Calculated properties

fluorinated anatase TiO2(001), with 4.7 terminal F per nm², after replacing 2.3 O per nm² by 2 F each, 1.28 nm² cell
functional: r²SCAN+rVV10
remark: a rebuilt layer, which a real surface needn't reach
HOMO level of the slab's upper half relative to vacuum: -8.88 eV
LUMO level of the upper half of the slab relative to vacuum: -6.14 eV

AlN(10$\bar{1}$0) slab, initially bare, with Cl surface coverage of 13.0 atoms per square nanometre, periodic surface cell, 0.93 nm² in area
functional: r²SCAN+rVV10
remark: a rebuilt layer, which a real surface needn't reach
HOMO level of the slab's upper half relative to vacuum: -7.68 eV
LUMO level of the upper half of the slab relative to vacuum: -5.10 eV